Crystal & Symmetry & Functional & Result & observed \\
\hline
Nb4WMn5 & P4/mmm & r²SCAN & volume per atom 14.0 Å3/atom & - \\
CuSc2Se4 & Fd-3m & r²SCAN & 400–700 nm absorption cross section per volume of a sphere in water in the small-particle limit 8.8 μm²/μm³; 700–1350 nm absorption cross section per volume of a sphere in water in the small-particle limit 16 μm²/μm³ & - \\
C16H12NiO12 & P-1 & r2SCAN+rVV10 & valence-band separation E_v1 − E_v2 within the VBM spin channel 0.04 eV; magnitude of the VBM offset between spin channels 0.04 eV & - \\
Na5AgF6 & C2/m & r2SCAN shifted to the HSE06 gap & photon energy hν at the 1 per micron onset of direct absorption 5.89 eV; theoretical energy difference ΔE (absorption onset minus band gap) 1.12 eV; photon energy hν at the 10 per micron onset of direct absorption 7.73 eV; direct contribution to the absorption coefficient at 589 nm 0.00 per μm; photovoltaic efficiency limit of a 0.5 μm film from direct optical transitions 0.0 % & - \\
Cs3HF2 & I4/mmm & HSE06 & theoretical lowest direct bandgap 4.01 eV; theoretical electronic band gap E_g with SOC included 4.01 eV & - \\
CaMnNiAs2 & I-4m2 & r²SCAN & total magnetic moment per atom 0.71 Bohr magnetons per atom & - \\
tantalum(V) oxide & C2 & r²SCAN & mass per unit volume 9.34 g/cm^3 & Ta2O5 (phase not stated): density = 8.2 g/cm³ (given as specific gravity) \\
tantalum(IV) sulfide & P63/mmc & r2SCAN+rVV10 & L* 58; a* -1; CIELAB yellow-blue coordinate b* -2; C* 2 & - \\
KC6HO4Cl2·2H2O & P21/c & r2SCAN+rVV10 & C11 47.6 GPa; C12 17.4 GPa; C13 12.1 GPa; C22 69.9 GPa; C23 11.4 GPa; C33 29.4 GPa & - \\
Ba2Bi4Sb & I4/mmm & r2SCAN+rVV10 & Bi NQCC (absolute value) 749 MHz; highest zero-field quadrupole resonance frequency of the Bi nuclei 117 MHz; zz component of the Sb electric-field-gradient tensor in its principal axis system 32.6 ×10²¹ V/m²; quadrupole asymmetry parameter for antimony 0.00; Sb NQCC (absolute value) 428 MHz; highest zero-field quadrupole resonance frequency of the Sb nuclei 128 MHz & - \\
Ti2Ni3Al & Cmmm & r²SCAN & Ti 3d partial density of states at the Fermi level per eV per Ti atom 0.90; Ni 3d partial density of states at the Fermi level per eV per Ni atom 0.44; Al 3p partial density of states at the Fermi level per eV per Al atom 0.20 & - \\
SrLa3Co2Ti2O12 & C222 & r2SCAN+U & maximum sphere-projected spin moment 2.82 μ_B; energy of the lowest competing magnetic order relative to the lowest altermagnetic order -5.8 meV per magnetic atom & - \\
ZrWGe & Pnma & r²SCAN & zz component of the Zr electric-field-gradient tensor in its principal axis system 3.43 ×10²¹ V/m²; quadrupole asymmetry parameter for zirconium 0.42; Zr NQCC (absolute value) 14.6 MHz; highest zero-field quadrupole resonance frequency of the Zr nuclei 4.24 MHz; zz component of the W electric-field-gradient tensor in its principal axis system -19.3 ×10²¹ V/m²; quadrupole asymmetry parameter for tungsten 0.37 & - \\
TaSe2 & P-6m2 & r2SCAN+rVV10 & C11 166 GPa; C12 52.0 GPa; C13 9.5 GPa; C33 45.6 GPa; C44 11.4 GPa & - \\
KNa2CrBr6 & R3 & HSE06 & maximum absolute site-projected moment within Cr spheres 2.94 μ_B & - \\
Pt6AuIn & P4/mmm & r²SCAN & Pt 5d orbital occupancy per atom 9.0; Pt 5d-band center vs. E_F (occupied states) -3.11 eV; Au 5d orbital occupancy per atom 9.6; Au 5d-band center vs. E_F (occupied states) -4.45 eV; In 5s orbital occupancy per atom 1.1; In 5s-band center vs. E_F (occupied states) -7.27 eV & - \\